DFT results

Q: What does DFT-r2SCAN give for CaBe2As2 (P-3m1) (at 300 K)?
A: The ω at 50% κ_ph accumulation (100 nm grains) is 124 1/cm and the ω at 90% κ_ph accumulation (100 nm grains) is 179 1/cm.

Task: estimate the DFT-r2SCAN result for tetragonal BeCdGe2As4 (No. 82) (evaluated at temperature T = 300 K).
Answer: ω at 50% κ_ph accumulation (100 nm grains) 59 1/cm and ω at 90% κ_ph accumulation (100 nm grains) 140 1/cm

Q: What does r2SCAN+U give for rhombohedral NiTe6O13 (No. 148) (evaluated at temperature T = 600 K)?
A: The ω at 50% κ_ph accumulation (100 nm grains) is 35 1/cm and the ω at 90% κ_ph accumulation (100 nm grains) is 218 1/cm.

Task: estimate the DFT-r2SCAN result for monoclinic BaCuMgF7 (No. 14) (evaluated at temperature T = 600 K).
Answer: ω at 50% κ_ph accumulation (100 nm grains) 48 1/cm and ω at 90% κ_ph accumulation (100 nm grains) 204 1/cm

Task: estimate the r2SCAN+rVV10 result for tetragonal NdTeCl (No. 129) (evaluated at temperature T = 300 K).
Answer: ω at 50% κ_ph accumulation (100 nm grains) 80 1/cm and ω at 90% κ_ph accumulation (100 nm grains) 198 1/cm

Task: estimate the r2SCAN+rVV10 result for β-KBiP2Se6 (evaluated at temperature T = 300 K).
Answer: ω at 50% κ_ph accumulation (100 nm grains) 21 1/cm and ω at 90% κ_ph accumulation (100 nm grains) 75 1/cm

Task: estimate the DFT-r2SCAN result for A-type Pr2O3 (P-3m1) (at 600 K).
Answer: ω at 50% κ_ph accumulation (100 nm grains) 85 1/cm and ω at 90% κ_ph accumulation (100 nm grains) 355 1/cm

Q: What does DFT-r2SCAN give for orthorhombic SrCa3Si2 (No. 26) (evaluated at temperature T = 600 K)?
A: The ω at 50% κ_ph accumulation (100 nm grains) is 54 1/cm and the ω at 90% κ_ph accumulation (100 nm grains) is 185 1/cm.

Q: What does r2SCAN+U give for rhombohedral CaNi3(CO3)4 (No. 155) (evaluated at temperature T = 300 K)?
A: The ω at 50% κ_ph accumulation (100 nm grains) is 108 1/cm and the ω at 90% κ_ph accumulation (100 nm grains) is 219 1/cm.

Q: What does DFT-r2SCAN give for monoclinic Cu2Al2TeS3 (No. 5) (evaluated at temperature T = 600 K)?
A: The ω at 50% κ_ph accumulation (100 nm grains) is 44 1/cm and the ω at 90% κ_ph accumulation (100 nm grains) is 82 1/cm.

Task: estimate the r2SCAN+rVV10 result for cubic Ca3AsCl3 (No. 221) (evaluated at temperature T = 300 K).
Answer: ω at 50% κ_ph accumulation (100 nm grains) 99 1/cm and ω at 90% κ_ph accumulation (100 nm grains) 171 1/cm

Task: estimate the r2SCAN+U result for monoclinic HfVO4 (No. 12) (evaluated at temperature T = 300 K).
Answer: ω at 50% κ_ph accumulation (100 nm grains) 75 1/cm and ω at 90% κ_ph accumulation (100 nm grains) 308 1/cm

Task: estimate the DFT-r2SCAN result for orthorhombic NdCrS3 (No. 62) (evaluated at temperature T = 300 K).
Answer: ω at 50% κ_ph accumulation (100 nm grains) 84 1/cm and ω at 90% κ_ph accumulation (100 nm grains) 209 1/cm

Task: estimate the r2SCAN+rVV10 result for monoclinic Ba2AlGeP (No. 11) (evaluated at temperature T = 600 K).
Answer: ω at 50% κ_ph accumulation (100 nm grains) 46 1/cm and ω at 90% κ_ph accumulation (100 nm grains) 116 1/cm

Task: estimate the r2SCAN+U result for Mg7NiO8 (P4/mmm) (at 600 K).
Answer: ω at 50% κ_ph accumulation (100 nm grains) 174 1/cm and ω at 90% κ_ph accumulation (100 nm grains) 423 1/cm

Task: estimate the DFT-r2SCAN result for monoclinic ZnMnAl4Se8 (No. 5) (evaluated at temperature T = 300 K).
Answer: ω at 50% κ_ph accumulation (100 nm grains) 50 1/cm and ω at 90% κ_ph accumulation (100 nm grains) 110 1/cm